Computed values

Within PBE+D3(BJ), In₂Ga₂Se₃Te [P3m1, No. 156] is found to have an E_form of -0.43 eV/atom.
Within MACE-MPA-0 (machine-learned potential), Ni₂InSb [Immm, No. 71] is found to have an E_form of 0.03 eV/atom.
Within GGA-PBEsol, MgCd₂Zn₅Te₈ [P3m1, No. 156] (remark: doubtful: it includes the strain energy of another functional's geometry) is found to have an E_form of -0.41 eV/atom.
TaRu₂ [Fd3̄m, No. 227] was studied in SevenNet-0 (machine-learned potential), where its E_form equals -0.15 eV/atom.